First-principles data

Crystal, Symmetry, System, measured, Theory, Result
tetragonal CsNaPo, P4/nmm, -, -, DFT-HSE06, lattice parameter a 5.459 Å; cell parameter along the c axis 8.782 Å; theoretical density 4.631 g cm⁻³; average distance from each atom to its closest neighbor 3.509 Å
Ta2AlC MAX phase, P6_3/mmc, -, "a = 3.07, c = 13.8 Å (MAX phase), density = 11.46 g/cm³", DFT-PBEsol, lattice parameter a 3.070 Å; cell parameter along the c axis 13.86 Å; theoretical density 11.77 g cm⁻³; average distance from each atom to its closest neighbor 2.335 Å
orthorhombic Cd2ZnSSe2, Cmc2_1, -, -, DFT-r2SCAN, lattice parameter a 12.57 Å; unit-cell parameter b 7.205 Å; cell parameter along the c axis 6.741 Å; theoretical density 5.223 g cm⁻³; average distance from each atom to its closest neighbor 2.451 Å
rhombohedral Ga3AlPSb3, R3m, -0.5% (0001) biaxial strain, -, DFT-r2SCAN, lattice parameter a 4.215 Å; cell parameter along the c axis 41.51 Å; theoretical density 4.933 g cm⁻³; average distance from each atom to its closest neighbor 2.539 Å; shortest Al nearest-neighbour distance 2.364 Å; longest Al–neighbour distance in the first coordination sphere 2.621 Å
orthorhombic Ag2InBi3, Amm2, +1.5% (001) biaxial strain, -, DFT-r2SCAN, lattice parameter a 3.498 Å; unit-cell parameter b 5.172 Å; cell parameter along the c axis 17.84 Å; theoretical density 9.852 g cm⁻³; average distance from each atom to its closest neighbor 2.999 Å; shortest Bi nearest-neighbour distance 3.015 Å
rhombohedral Pb7S5SeTe, R3m, -, -, DFT-r2SCAN, lattice parameter a 4.301 Å; cell parameter along the c axis 73.68 Å; theoretical density 7.669 g cm⁻³; average distance from each atom to its closest neighbor 3.020 Å
CS14, R-3m, at 6 GPa, "CS14 (rhombohedral, R-3m) at ambient pressure: a = 10.668, c = 11.551 Å (single crystal, X-ray diffraction)", r2SCAN+D3(BJ), lattice parameter a 9.850 Å; cell parameter along the c axis 10.73 Å; theoretical density 2.547 g cm⁻³; average distance from each atom to its closest neighbor 1.943 Å; shortest C nearest-neighbour distance 1.549 Å; longest C–neighbour distance in the first coordination sphere 1.549 Å
monoclinic Ni2AgS4, P2/m, -, -, DFT-r2SCAN, lattice parameter a 6.001 Å; unit-cell parameter b 6.958 Å; cell parameter along the c axis 6.438 Å; theoretical density 4.915 g cm⁻³; average distance from each atom to its closest neighbor 2.270 Å; lattice parameter β (conventional cell) 117.3 degrees
orthorhombic ZnHg4SeTe4, Imm2, -, -, DFT-r2SCAN, lattice parameter a 4.526 Å; unit-cell parameter b 4.528 Å; cell parameter along the c axis 32.10 Å; theoretical density 7.357 g cm⁻³; average distance from each atom to its closest neighbor 2.748 Å
MnPdP, Pmmn, spins up-up-down-down, -, DFT-PBEsol, lattice parameter a 3.611 Å; unit-cell parameter b 3.616 Å; cell parameter along the c axis 5.875 Å; theoretical density 8.326 g cm⁻³; average distance from each atom to its closest neighbor 2.270 Å
TaRuCo2, P4/mmm, -, -, DFT-r2SCAN, lattice parameter a 3.708 Å; cell parameter along the c axis 3.699 Å; theoretical density 13.06 g cm⁻³; average distance from each atom to its closest neighbor 2.619 Å; shortest Co nearest-neighbour distance 2.619 Å; longest Co–neighbour distance in the first coordination sphere 2.622 Å
C4H4TlI3N2, P-1, -0.75% uniaxial strain along [010], -, r2SCAN+D3(BJ), lattice parameter a 7.432 Å; unit-cell parameter b 9.438 Å; cell parameter along the c axis 9.601 Å; theoretical density 3.819 g cm⁻³; average distance from each atom to its closest neighbor 1.572 Å; shortest N nearest-neighbour distance 1.330 Å